First-principles data

With r2SCAN, we obtain for Ta segregant at the Al-terminated Ir(111)/α-Al₂O₃(0001) coincidence interface (solute on the most compressed Ir site, one per 0.77 nm², 3:1 cell match, 30° rotation, Al₂O₃ strain -1.1% and -1.1%) (remark: not checked against measurements; an idealized interface, with no sites tried inside the Al2O3; the cell's two interfaces act on each other across the thin layer) an E_seg vs. substitutional solute in bulk Ir (E_seg < 0: segregation favored) of -0.49 eV.